First-principles data

ωB97X-D3(BJ) gives gaseous CH2ClCH2Cl (name: 1,2-dichloroethane) a Hirshfeld atomic charge of each Cl of -0.06 e and a net charge on each CH2 group from Hirshfeld population analysis of 0.06 e.